Calculated properties

Ni3In2Sb2 (Cm), (010) surface, 8.1 Å film by GGA-PBE -> surface formation energy 0.88 J m⁻²
AlIn₂PAs₂ (Cm), (0 1 0) slab, 8.4 Å slab by PBE+D3(BJ) (remark: doubtful: it includes the strain energy of another functional's geometry) -> surface formation energy 0.77 J m⁻²